B4PAs2Sb in R3m | r²SCAN | hole effective mass (harmonic mean over directions) 0.267 m0